Computed values

a Re monomer on bare GaN(101̄0) was studied in transition-state theory on r2SCAN+rVV10 (remark: this method missed its lab check on barriers; a lower site may have been missed; the adatom is metastable, as it's lower once it enters or rearranges the surface; assumes that the spin changes freely along the path), where its Γ_hop per path in the easiest direction at 25 °C equals 43 s⁻¹, its Γ_hop per path in the easiest direction at 100 °C equals 7800 s⁻¹, its Γ_hop per path in the easiest direction at 250 °C equals 2.9e+06 s⁻¹ and its Γ_hop per path in the easiest direction at 400 °C equals 7.7e+07 s⁻¹. Within PBEsol ΔSCF on r2SCAN+rVV10 geometries, a Si atom (bonded to 3 H and N, and to Ti of the surface) of intact adsorbed SiH3(NiPr2) on clean (001) face of TiSi₂ in the C54 structure (surface coverage 0.64 nm⁻²) (remark: its lab check passed, but had no case like this; the thin slab distorts; the surface is metastable, as it has a lower form; a bond of the surface opens) is found to have a Si 2p3/2 binding energy (referenced to the Fermi level, calibrated to one measured line) of 100.28 eV and a ΔBE(Si 2p3/2) vs. the substrate peak of 1.12 eV.